DFT results

| crystal | symmetry | system | experimental value | functional | remark | result |
|---|---|---|---|---|---|---|
| ordered In0.5Ga0.5Se | P-3m1 | 2D slab, 3 layers | - | DFT-LDA | - | cleavage energy 0.15 J/m2 |
| NbP | I41md | (110) surface, 5.9 Å film | - | DFT (PBE) | - | work function 3.83 eV |
| zinc-blende ZnO | - | - | ZnO (zincite, P63mc): formation enthalpy = -348.3 kJ/mol (298 K) | PBE+D4 | doubtful: it includes the strain energy of another functional's geometry | formation energy -1.47 eV/atom |
| Cd2Zn3Se4Te(100) surface | Imm2 | 4.2 Å film | - | DFT-LDA | - | ionization energy 5.72 eV |
| fcc calcium metal(110) surface | - | 13.5 Å film | - | DFT (PBE) | - | density of states within about 0.2 eV of the Fermi level 1.374 states/eV per atom |
| ZrTaC2 | P4/mmm | neutral Zr vacancy, 32-atom cell | - | DFT (PBE) | - | density of states within about 0.4 eV of the Fermi level 0.269 states/eV per atom |
| TiVO4(100) surface | P-42_1m | 9.1 Å film | - | r²SCAN+rVV10 | doubtful: it includes the strain energy of another functional's geometry | surface energy 0.92 J/m2 |
| Mo4Se5STe2 | - | 2D slab | - | hybrid DFT (HSE06) | doubtful | electron affinity 3.71 eV |